Compound & Space group & Method & Remark & Energy of formation [eV/atom] & expt. \\
\hline
Rb$_{2}$HgF$_{5}$ & P4/mmm, #123 & GGA-PBEsol & - & -2.0 & - \\
La$_{3}$Y$_{3}$Zn$_{3}$Mg$_{2}$Al & Imm2, #44 & r²SCAN & - & -0.3 & - \\
V$_{2}$Re & P$\bar{3}$m1, #164 & TM & - & -0.3 & - \\
Al2TeS4 & C2/m & r2SCAN+D3(BJ)-ATM+SOC & - & -0.9 & - \\
Mg2Ir2P & P4/mbm & PET-OMat-S (machine-learned potential) & - & -0.4 & - \\
ZrMnAu$_{4}$ & C2/m, #12 & SevenNet-l3i5 (machine-learned potential) & - & -0.4 & - \\
BaSrCo$_{2}$Ga$_{2}$Sn$_{4}$ & Amm2, #38 & rVV10 & doubtful: it includes the strain energy of another functional's geometry & -0.3 & - \\
Ni$_{8}$Li$_{3}$Cu & P$\bar{3}$m1, #164 & r2SCAN+rVV10 & - & 0.1 & - \\
CsInBr$_{2}$ & R$\bar{3}$m, #166 & PET-MAD-S 1.6 (machine-learned potential) & - & -1.4 & - \\
ZrPt & Pmma & r²SCAN & - & -1.1 & ZrPt (Cmcm): formation enthalpy = -190 kJ/mol \\
InCuSe$_{2}$ & R$\bar{3}$m, #166 & PET-MAD-S 1.6 (machine-learned potential) & - & -0.4 & InCuSe2 (I-42d): formation enthalpy = -200 kJ/mol \\
NaAu$_{3}$TiTe$_{4}$ & P$\bar{4}$3m, #215 & r²SCAN & - & -0.5 & - \\
BaMnSn & P4/nmm & optPBE-vdW & - & -0.3 & - \\
Ti$_{3}$Mo$_{3}$IrCu & R3, #146 & N12 & - & -0.2 & - \\
ordered InSb$_{0.75}$As$_{0.25}$ & P3m1, #156 & LDA & - & -0.1 & - \\
ZrTaAs$_{2}$ & P$\bar{6}$m2, #187 & MS-PBEl & - & -0.7 & - \\